{"compound": "gas-phase electron-impact dissociative ionization e + WF5(NH2) → WF5⁺ + NH2 + 2e", "method": "r2SCAN-D4//ωB97X-D3(BJ)", "remark": "not checked against measurements", "thermochemical reaction threshold ΔE(0 K) [eV]": 12.24}
{"compound": "Al on Ti's site in a stack of monoclinic ZrO2(010) between TiN(001) electrodes with 5.5 more O per nm²", "system": "site coordinated to 5 N and 1 O, 1.0 Å from the electrode's surface plane at interface 1, 9.2×10¹³ cm⁻²", "method": "r²SCAN", "remark": "one site in one model; the defect moves or rebonds away from this site; only its sign was checked against measurements", "shift in electron barrier height (positive if the EWF increases) [eV]": -0.06}
{"compound": "bare CoSi2(111), ending in a Si-Co-Si trilayer", "system": "C atom (bonded to 2 H and 2 C) of intact adsorbed EtCOOH, coverage 0.91 per nm²", "method": "r2SCAN ΔSCF on r2SCAN+rVV10 geometries", "remark": "its lab check passed, but had no case like this; at best metastable, as a reacted form is lower; the hole is probably overscreened in this small cell; a charge-transfer final state, so the main line may lie higher", "BE(C 1s) relative to the Fermi edge with single-line experimental calibration [eV]": 286.13}
{"compound": "amorphous In-Ga oxide (In:Ga = 3:1)", "system": "O atom (neighbours In at 2.12 Å (which has 5 O), In at 2.15 Å (6 O), In at 2.31 Å (5 O), In at 2.33 Å (5 O); 2.76 Å from the defect) at an O vacancy holding one H (charge +1; as H on metal; the missing O was bonded to 3 In and 1 Ga; nearest metals In at 2.0 Å, In at 2.2 Å, In at 2.3 Å, Ga at 2.9 Å and In at 3.7 Å)", "method": "HSE06 on r2SCAN geometries", "remark": "such values missed their lab check; a learned potential made the glass", "nuclear quadrupole coupling constant C_Q of ¹⁷O [MHz]": 2.81, "electric field gradient asymmetry parameter": 0.58}
{"compound": "silicon", "system": "substitutional I impurity, charge +1, defect conc. 1E20 cm-3, w/o free-carrier scattering", "method": "r2SCAN + T-matrix and Boltzmann transport", "remark": "this method missed its lab check on dopants that give free carriers; rough, as its electronic state depends on the k-points", "lattice thermal conductivity κL at room temperature in the mass-only approximation for defect scattering [W/(m·K)]": 73.5, "phonon thermal conductivity at room temperature with defect-induced force-constant changes but no mass difference [W/(m·K)]": 72.9}
{"compound": "low-density amorphous InGaZnO4 (5.24 g/cm³)", "system": "O atom (bonded to 2 In and 1 Ga; 3.94 Å from the defect) at an O vacancy (charge 0; the missing O was bonded to 1 In and 3 Zn; nearest metals Zn at 1.8 Å, In at 1.9 Å, Zn at 2.3 Å and Zn at 2.7 Å)", "method": "LAK on r2SCAN geometries", "remark": "such values missed their lab check; a learned potential made the glass", "nuclear quadrupole coupling constant C_Q of ¹⁷O [MHz]": 2.81}
{"compound": "AlI2 adsorbed on Al-terminated Al3Ti(110)", "method": "rev-vdW-DF2", "net Bader charge of the adsorbate [e]": -0.71, "adsorption-induced work function change at a coverage of one adsorbate per 1.4 nm² [eV]": 0.17, "highest harmonic vibrational frequency of the adsorbate [1/cm]": 310}
{"compound": "one W atom on free-standing monolayer 1H-MoS2 with a 21.8° tilt boundary of pentagons and heptagons, with Mo-Mo bonds", "system": "where it lands", "method": "r2SCAN+rVV10", "Bader charge of W [e]": 0.72, "site-projected moment of W (Hirshfeld scheme) [μ_B]": 0.69, "spin moment of the whole cell (N↑ − N↓) [μ_B]": 2, "shortest W–S distance d_min [Å]": 2.34, "shortest W–Mo distance d_min [Å]": 2.46}
{"compound": "amorphous Al2O3 with 7.2 OH/nm²", "system": "reaction O-H* + MoCl5 → O-MoCl4* + HCl at a full inhibitor layer of acetylacetone (enol) (bound by Hacac + OH* → C5H7O2* + H2O; 3.6 per nm²), less one molecule per cell,, cell footprint 1.11 nm²", "method": "rev-vdW-DF2//r2SCAN+rVV10", "remark": "not checked against measurements; one patch of a glass that a learned potential made; the slab has a lower form; the top may be a constrained point on the way into the layer", "ETS relative to the separated reactants [eV]": -0.15, "shift of the transition-state energy by the inhibitor, inhibited less uninhibited surface, each at its best site [eV]": 0.86}
{"compound": "reaction InCl(OH)2(g) → In(OH)2(g) + Cl(g)", "method": "B2GP-PLYP-D3(BJ)//ωB97X-D3(BJ)", "remark": "not checked against measurements", "bond dissociation energy at 0 K [eV]": 3.71}
{"compound": "an isolated pair of neutral P and Sb atoms", "system": "lowest electronic state found", "method": "scalar-relativistic r2SCAN", "remark": "the basis may hold a barely bound electron too tightly", "gap from the lowest to the next electron configuration found with the atoms 0.4 Å apart [eV]": 0.62}
{"compound": "gas-phase reaction HfCpCl3 + SiH3OH → Hf(OSiH3)CpCl2 + HCl", "system": "second reactant: a molecular model of a lone silanol, in its smallest model; surface modeled: silica", "method": "transition-state theory with Eckart tunneling on PW6B95-D3(BJ)//ωB97X-D3(BJ)", "remark": "not checked against measurements", "log10(k∞/cm³ molecule⁻¹ s⁻¹) at 100 °C": -17.2, "log10(k∞/cm³ molecule⁻¹ s⁻¹) at 200 °C": -16.8, "log10(k∞/cm³ molecule⁻¹ s⁻¹) at 300 °C": -16.6, "log10(k∞/cm³ molecule⁻¹ s⁻¹) at 400 °C": -16.4}